First-principles data

hexagonal La<sub>2</sub>O<sub>3</sub>, carbon atom occupying a lanthanum lattice site, total magnetization (μB): 0 for q = +1, 1 for q = 0 by HSE06 (remark: one charge is never the lowest (negative U); such values missed their lab check) => Franck–Condon shift d<sub>FC</sub> in charge state +1, from the geometry of charge state 0 1.10 eV, S (q = +1, from the q = 0 geometry) 38, effective harmonic phonon energy of the q = +1 potential energy curve in the +1/0 configuration coordinate diagram 24 meV, effective harmonic phonon energy of the q = 0 potential energy curve in the +1/0 configuration coordinate diagram 24 meV
the reaction Ni(dmap)2* → Ni(dmap)* + dmap* on Al/Ni-terminated NiAl(110) precovered with 12.2 Al per nm², 1.64 nm² cell, dmap: 1-dimethylamino-2-propoxide by RPBE//rev-vdW-DF2 (remark: the saddle is mainly another motion than the bond's breaking; DFT didn't follow the whole path; further bonds break past the saddle) => reaction barrier measured from the adsorbed reactant 0.06 eV, transition-state energy relative to the gas-phase reactant -0.49 eV
OH/NH-terminated β-Si<sub>3</sub>N<sub>4</sub>(0001) (6.0 and 6.0 nm⁻², respectively), ordered monolayer of the aminosilane C15H35NOSi (O-H* + R-SiMe2(NMe2) → O-SiMe2R* + HNMe2, R = 11-hydroxyundecyl), 1-molecule cell, 2 molecules/nm² by BEEF-vdW on rev-vdW-DF2 geometries (remark: not checked against measurements; the uncoated surface has a lower, rebuilt form) => SAM formation energy per molecule vs the unfunctionalized surface and gas-phase precursor (negative if exothermic) -1.56 eV
Al<sub>2</sub>Pt in Fm-3m, N bound to the Pt vacancy, nearest neighbors of N: 4 Al by r²SCAN+rVV10 on rescaled r²SCAN geometries (remark: not checked against measurements; the lowest interstitial has a host atom off its site, which may take a high barrier to reach; in the undisturbed crystal it would dissolve less, bind to vacancies much more strongly and perhaps move faster) => vacancy trapping energy of interstitial nitrogen neglecting zero-point energy (positive when trapping is favorable) 1.79 eV, zero-point-corrected vacancy binding energy E<sub>bind</sub> of interstitial N (ZPE from r2SCAN, positive when binding is favorable) 1.80 eV
clean Al(111) single-crystal surface, ordered monolayer of the alkyne C12H5F17 (R-C≡CH → RCC* + ½ H2, R = 1H,1H,2H,2H-perfluorodecyl), 1-molecule cell, 2.9 molecules/nm² by BEEF-vdW on rev-vdW-DF2 geometries (remark: not checked against measurements) => φ (uncoated substrate) 4.26 eV
2H-WS<sub>2</sub> in P6<sub>3</sub>/mmc, molybdenum atom occupying a tungsten lattice site next to the sulfur vacancy, 2H structure, lattice parameters fixed at measured values, net charge 0 by r²SCAN (remark: such values missed their lab check, which had only other elements) => W 4f ΔBE (initial state, defective minus perfect crystal, 2-atom average at 2.5 Å from the defect center) 0.00 eV, S 2p ΔBE (initial state, defective minus perfect crystal, 2-atom average at 2.5 Å from the defect center) -0.02 eV, S 2p binding energy shift relative to defect-free bulk in the initial-state approximation (single atom 2.6 Å from the defect centre) -0.12 eV, S 2p ΔBE (initial state, defective minus perfect crystal, 2-atom average at 3.3 Å from the defect center) 0.02 eV, W 4f ΔBE (initial state, defective minus perfect crystal, 2-atom average at 3.4 Å from the defect center) 0.04 eV, S 2p ΔBE (initial state, defective minus perfect crystal, 2-atom average at 3.4 Å from the defect center) 0.07 eV
tetragonal TiSrO<sub>3</sub> in I4/mcm, zinc atom occupying a titanium lattice site, charge -1, spin 1/2, about C1 symmetry, nucleus: Ti with 6 O at 1.86 to 2.04 Å, 1.96 Å from the atom with the most spin by HSE06 (remark: this charge is never the stable one; some of the distortion may be the host's own) => p-orbital spin population in the atom's PAW sphere -0.003 electrons, integrated d spin density inside the atomic PAW sphere -0.035 electrons
uncovered (110) face of molybdenum, surface Mo atom (bonded to 10 Mo, and to Ta of the adsorbate; level with the adsorbate-free surface's top heavy atom) beside intact adsorbed Ta(NtBu)(NEt2)3, coverage = 0.65/nm2 by PBEsol ΔSCF on r²SCAN+rVV10 geometries (remark: its lab check passed, but had no case like this) => Mo 3d5/2 BE (vs. E<sub>F</sub>, one-point calibration to experiment) 227.56 eV, ΔBE(Mo 3d5/2) vs. the substrate peak -0.33 eV
Rh(100) with adsorbed MeCpH, MeCpH: 1-methylcyclopentadiene by r²SCAN+rVV10//rev-vdW-DF2 (remark: the same calculation in rev-vdW-DF2 missed its lab check) => adsorption energy ΔE<sub>ads</sub> (exothermic negative) -3.09 eV, formation energy referenced to gas-phase CH<sub>4</sub> and H<sub>2</sub> 4.22 eV
MgO, boron atom occupying a magnesium lattice site next to a titanium atom occupying a magnesium lattice site, charge 0, spin 3/2, about C1 symmetry, nucleus: Mg with 6 O at 2.02 to 2.12 Å and 1 B at 2.53 Å, 4.26 Å from the atom with the most spin by DD-PBE0 on HSE06 geometries (remark: a state with opposed spins is lower; the ground state is unsure) => ²⁵Mg quadrupolar coupling constant C<sub>Q</sub> -3.70 MHz, atomic spin population (Voronoi partitioning) 0.006 electrons
hydroxylated α-cristobalite SiO<sub>2</sub>(101) (single silanols, 4.9 OH/nm²), reaction O-H* + BF3 → O-BF2* + HF (first ligand exchange), lateral cell size 1.63 nm² by r²SCAN+rVV10 => slab HOMO energy vs. vacuum after reaction (any gas-phase product removed) -8.42 eV, slab LUMO energy relative to vacuum after the reaction step (any gaseous product removed) -1.66 eV, change in slab dipole per cell along the outward normal from before to after the step, once any volatile product has left -0.10 e Å
rutile GeO<sub>2</sub> in P4<sub>2</sub>/mnm, gallium atom occupying a germanium lattice site next to a gallium atom occupying a germanium lattice site, ground-state structure at each charge state q by DD-r²SCAN (remark: the supercell may bias an open shell's anisotropy; not checked against measurements) => linear strain dependence of the formation energy under in-plane biaxial tension on (001), defect charge -1, Fermi level pinned at the valence band edge -126 meV/%, formation energy change per unit tensile strain under [100] uniaxial stress, q = -1, E<sub>F</sub> at the valence band maximum -33 meV/%
Ru_Al at the Al<sub>3</sub>Sc(111)//Ti(0001) CSL interface, Al-site substitution 3.6 Å from the interfacial plane, one impurity atom per 0.87 nm², supercell of 1:4 surface unit cells, 0° in-plane rotation, -1.6% and -1.6% strain applied to Ti by r²SCAN (remark: not checked against measurements; an idealized interface, with no sites tried inside the Ti) => impurity segregation energy with respect to a substitutional lattice site in bulk Al<sub>3</sub>Sc (negative if bound) 0.20 eV
GaN, beryllium atom occupying a gallium lattice site next to beryllium in an interstitial position, ground-state structure at each charge state q by HSE06 (remark: not checked against measurements) => Ω<sub>rel</sub> for q = +1 with E<sub>F</sub> at the valence-band maximum -1.8 Å^3, V<sub>rel</sub> (q = +1, E<sub>F</sub> = CBM) 4.3 Å^3, linear strain dependence of the formation energy under in-plane biaxial tension on (001), defect charge +1, Fermi level pinned at the valence band edge 20 meV/%, strain sensitivity of the defect formation energy under [100] uniaxial tensile stress, signed minimum over orientations (q = +1, Fermi level at VBM) -6 meV/%, max. dE_f/dε over orientations (uniaxial stress ∥ [100], tensile ε > 0, q = +1, E<sub>F</sub> = E<sub>VBM</sub>) 32 meV/%
diamond cubic Si in Fd-3m, Gd on Si's site, charge +1, Gd relaxed off the site by HSE06 (partly with r²SCAN force constants) + T-matrix (remark: not checked against measurements; from a small supercell, whose images affect the defect strongly) => lowest resonance frequency in phonon scattering from the phase shifts, including broad resonances 1.4 THz
hydroxyl-covered α-Al<sub>2</sub>O<sub>3</sub>(0001) bearing 5.1 bridging and 5.1 terminal OH per nm², Si atom (in ClH2Si; bonded to 2 H and Cl, and to O of the surface) of reacted SiH2Cl2 (split into ClH3OSi (with OH from the slab, with no bond to the surface) and Cl (on Al)), coverage = 0.73/nm2 by r²SCAN on r²SCAN+rVV10 geometries (remark: other products may be lower) => atoms-in-molecules (AIM) charge on Si in the ground state 2.84 e, QTAIM charge of Si in the presence of the core hole, including the hole's charge 2.28 e, screening electrons gained by the adsorbate with the core hole (Bader count, which overstates charge transfer) 0.26
CH2OH adsorbed on Ru(0001) precovered with 5.9 CO per nm², 1.02 nm² cell by optB88-vdW//rev-vdW-DF2 (remark: the same calculation in rev-vdW-DF2 missed its lab check on clean surfaces) => ΔE<sub>form</sub> with CH<sub>4</sub>, H<sub>2</sub>O and H<sub>2</sub> gases as the energy reference 0.70 eV, E<sub>ads</sub> − E<sub>ads</sub>(clean surface), positive if weaker -0.12 eV
borosilicate glass with four B to 15 Si (modelled as Si30B8O72), reaction Si-O + H2 → Si-H + H-O of one molecule with one Si-O bond, mean over 3 typical bonds by r²SCAN+rVV10 (remark: this method missed its lab check on reaction energies; the glass is a bond-switching model) => ΔE<sub>rxn</sub> (vs. free molecule + empty glass, negative = favourable) 1.39 eV
Si<sub>4</sub>O<sub>5</sub>N<sub>2</sub> on (001) silicon, added N atom (bonded to 3 Si at 1.83 to 1.87 Å; 0.8 Å into the Si from the interface) at a Si dangling bond (backed by three Si, a centre of the Pb family) with N in place of the Si (charge 0; 0.8 Å into the Si from the interface) in a stack by HSE06 (remark: one small model of the interface) => q<sub>IAO</sub>(N) in the ground state -0.98 e
Ce-substituted Pca2₁ ZrO<sub>2</sub>, 12.5% of cation sites, (001) film, -2% biaxial strain, Zr<sub>28</sub>Ce<sub>4</sub>O<sub>64</sub> SQS cell, homogeneous polarization switching via the tetragonal phase by GGA-PBEsol (remark: not checked against measurements) => energy barrier to polarisation reversal, ΔE<sub>b</sub> 21.4 meV per formula unit, total energy change on polarization reversal with the dopant configuration frozen 4.5 meV per formula unit, half of the polarisation reversal 2P_s along the c-axis 53.0 μC/cm²
gaseous Mn2(CO)10, name: dimanganese decacarbonyl by binary-encounter-Bethe (BEB) theory on G0W0 levels//ωB97X-D3(BJ) (remark: not checked against measurements) => electron-impact TICS at 8 eV 0.0176 Å², electron-impact TICS at 10 eV 0.754 Å², electron-impact TICS at 12 eV 1.83 Å², electron-impact TICS at 15 eV 3.38 Å², electron-impact TICS at 20 eV 9.33 Å², electron-impact TICS at 30 eV 20.9 Å²
beta-SiC, boron atom occupying a carbon lattice site, total magnetization (μB): 2 for q = +1, 1 for q = 0 by HSE06 => mass-weighted lattice relaxation ΔQ between the +1 and 0 charge states 0.80 amu^½ Å, maximum atomic displacement between charge states +1 and 0 0.08 angstrom
Ta-doped 2H-MoTe<sub>2</sub> (P63/mmc) with 4.17% of Mo sites substituted (5.4×10²⁰ cm⁻³), bulk layered structure, periodically repeated neutral impurities, r2SCAN+rVV10 lattice of the pure host, spin-orbit coupling not included by HSE06 on r²SCAN+rVV10 geometries (remark: not checked against measurements) => distance of the Fermi level below the top of the valence band when as many holes are added to the undoped host's rigid bands 0.141 eV, N(E<sub>F</sub>) of the undoped host with rigid bands at the same hole concentration 7.5e+21 per eV per cm³
2H-MoSe2 (P63/mmc) with P on 1% of the Se sites (3.2×10²⁰ cm⁻³), bulk layered crystal, periodic array of neutral dopants, at the undoped r2SCAN+rVV10 lattice, no spin-orbit coupling by TASK on r²SCAN+rVV10 geometries (remark: the same calculation in HSE06 missed its lab check) => m*<sub>opt</sub> along c (rigid-band model of the undoped host at the same hole density) 1.13 m_0, Drude optical mass transverse to c for the rigid valence bands of the undoped host with the same number of holes 0.826 m_0
interstitial H near the amorphous Al<sub>2</sub>O<sub>3</sub>/β-Ga<sub>2</sub>O<sub>3</sub>(-201) interface, 4.7 Å from interface 1 in a-Al<sub>2</sub>O<sub>3</sub>, bonded to 1 O for q = +1 and to 2 Al for q = -1 by r²SCAN (remark: one site in one model; its depth differs with its charge; the same calculation in HSE06 missed its lab check) => U_eff = E(q+1) + E(q−1) − 2E(q) at q = 0 -3.06 eV
o-Hf<sub>0.5</sub>Zr<sub>0.5</sub>O<sub>2</sub> (Pca2₁, polar) with 1.56% of O sites vacant and uncompensated, (001) film, in-plane biaxial strain 0%, a single quasi-random Hf<sub>16</sub>Zr<sub>16</sub>O<sub>63</sub> configuration, best (lowest) unconstrained path found for reversing P in 32 f.u. by GGA-PBEsol (remark: not checked against measurements; a path that begins at a vacancy wasn't tried) => energy barrier to polarisation reversal, ΔE<sub>b</sub> 32.7 meV per formula unit
5-atom tantalum cluster supported on clean CoSi<sub>2</sub>(111) with Si-Co-Si trilayer termination, lowest-lying isomer found, unreacted with the support by RPBE (remark: the same calculation in r2SCAN+rVV10 missed its lab check; a larger cell may hold a lower, longer shape; rests on an intact structure that is metastable against reacting with the surface) => ΔE of fission into supported clusters of size 3 and 2 0.18 eV
amorphous In-Ga-O with In:Ga = 1:2, O atom (neighbours Ga at 1.94 Å (which has 5 O), In at 2.20 Å (6 O), In at 2.22 Å (5 O), In at 2.46 Å (5 O); 1.55 Å from the defect) at an O vacancy (charge 0; the missing O was bonded to 2 In and 1 Ga; nearest metals Ga at 1.6 Å, In at 1.7 Å, In at 2.7 Å, In at 2.9 Å and Ga at 3.4 Å) by r²SCAN with half a core hole (remark: such values missed their lab check; a learned potential made the glass) => O K-edge XAS onset shift vs. the same atom in the defect-free structure -0.91 eV, O K-edge absorption centroid shift relative to the same atom without the defect -0.81 eV
phosphosilicate glass with one P to eight Si (modelled as Si32P4O74), reaction Si-O + CH3OH → Si-OCH3 + H-O of one molecule with one Si-O bond, at one 1.63 Å bond picked for a low transition state and for a low product, with the attacked Si bonded to 4 O, and the leaving O to 2 Si at an angle of 126° to the bond by transition-state theory on r²SCAN+rVV10 (remark: not checked against measurements; the glass is a bond-switching model; may be several orders of magnitude too high; no tunnelling or back reaction) => common logarithm of the rate constant in s⁻¹ at T = 25 °C, given a molecule neighboring the bond 1.1, log10(r/s⁻¹) for the per-bond rate r at 25 °C and an equilibrium gas pressure of 1 bar 0.4
clean (-111) surface of ZrO<sub>2</sub> in the monoclinic phase, band of the Mo-Cl stretch of Cl bonded to Mo (one mode per cell) at the reacting site after the step MoO2Cl2 → MoO2Cl* + Cl*, A<sub>cell</sub> = 1.3 nm² by GGA-PBEsol (remark: not checked against measurements; the product may have lower forms) => infrared intensity per cell for polarization perpendicular to the surface 36 km/mol
amorphous In-Ga-Zn oxide (In:Ga:Zn = 1:1:4), O atom (bonded to 1 In, 1 Ga and 2 Zn; 3.05 Å from the defect) at an O vacancy holding two H (charge +2; as one H on metal and a hydroxyl; the missing O was bonded to 2 In and 2 Zn; nearest metals In at 1.9 Å, Zn at 2.1 Å, Zn at 2.2 Å, Ga at 3.1 Å and In at 3.2 Å) by r²SCAN (remark: not checked against measurements; a learned potential made the glass; without the cell's charged background, about 0.2 eV higher per unit of positive charge; with the core hole its sign may differ) => initial-state O 1s core-level binding energy shift relative to the O average in the defect-free film 0.65 eV, initial-state oxygen 1s core-electron binding energy minus that of the same atom without the defect 0.22 eV
Al(C<sub>2</sub>H<sub>5</sub>)<sub>3</sub> + NH<sub>2</sub> → Al(CH<sub>3</sub>CH)(C<sub>2</sub>H<sub>5</sub>)<sub>2</sub> + NH<sub>3</sub> (abstraction, gas phase) by ωB97M-V//ωB97X-D3(BJ) (remark: this method missed its lab check on activation energies; the saddle lies below the separated products) => enthalpy barrier at 298 K with respect to the free reactants on the doublet potential energy surface -62.8 kJ mol⁻¹